Calculated properties

crystal, symmetry, system, theory, remark, result
tetragonal Li2BaGeO4(100) surface, I-42m, 8.1 Å thick layer, PBEsol, -, ionization potential (IP) 5.98 eV
monoclinic MnFe2Ni2, C2/m, -, PBEsol, doubtful, magnetic moment per atom 0.58 μB/atom